First-principles data

crystal & symmetry & system & method & result \\
\hline
Tl$_{3}$SeF & P2$_{1}$/m & - & PET-MAD-S 1.6 (machine-learned potential) & bulk modulus B$_{0}$ 16 GPa \\
ZrIr$_{3}$B$_{4}$ & P6$_{3}$/m & Hf on the Zr site, 25% Hf doping & BEEF-vdW & density of electronic states g(E) within roughly 0.4 eV on either side of the Fermi level 0.273 states/eV per atom \\